{"formula": "HfZrO4", "sg": "Pc, no. 7", "case": "Ga(Hf)-La(Hf) pair, polar orthorhombic phase, Hf and Zr in alternate (001) planes, charge -1, spin 1/2, about C1 symmetry, nucleus: Zr with 7 O at 2.05 to 2.24 Å, 2.24 Å from the atom with the most spin", "xc": "HSE06", "remark": "this charge is never the stable one; the isotropic part is numerically unsure by about 3 MHz; the isotropic part lacks core polarization", "isotropic component of the ⁹¹Zr hyperfine tensor [MHz]": 13.9}
{"formula": "monoclinic ZrO2", "sg": "P21/c, no. 14", "case": "Cl(O)-Y(Zr) pair, charge +1, spin 1/2, on the O site with 3 Zr at a mean 2.09 Å, about C1 symmetry, nucleus: Zr with 7 O at 2.04 to 2.28 Å, 2.21 Å from the atom with the most spin", "xc": "r2SCAN on HSE06 geometries", "remark": "this charge is never the stable one; the isotropic part is numerically unsure by about 3 MHz; the isotropic part lacks core polarization; in a test radical the isotropic part was over 25% off the all-electron value", "isotropic component of the ⁹¹Zr hyperfine tensor [MHz]": 6.41}
{"formula": "zircon (ZrSiO4)", "case": "N(O)-V(O) pair, charge 0, spin 1/2, about Cs symmetry, nucleus: Zr with 1 N at 2.11 Å and 7 O at 2.14 to 2.34 Å, 3.55 Å from the atom with the most spin", "xc": "PBEsol on HSE06 geometries", "remark": "this charge is never the stable one; the isotropic part is numerically unsure by about 3 MHz; the isotropic part lacks core polarization", "isotropic component of the ⁹¹Zr hyperfine tensor [MHz]": -40.8}
{"formula": "α-Al2O3", "sg": "R-3c, no. 167", "case": "Zr(Al)-Zr(Al) pair, charge +1, spin 1/2, about D3 symmetry, nucleus: Zr with 6 O at 2.02 to 2.16 Å, part of the defect and with the most spin, mean of 2 alike", "xc": "r2SCAN on HSE06 geometries", "remark": "hardly checked against measurements for such a metal; much of the isotropic part may be the PAW potential's error; the isotropic part is numerically unsure by about 3 MHz; the orbital term is left out, and may be large; the isotropic part lacks core polarization; in a test radical the isotropic part was over 25% off the all-electron value", "isotropic component of the ⁹¹Zr hyperfine tensor [MHz]": 18.1}